DFT results

GaTi3C2 MAX phase, element: Ga by r2SCAN, harmonic => 1D u_rms(Ga) at 298 K (r2SCAN) 0.094 Å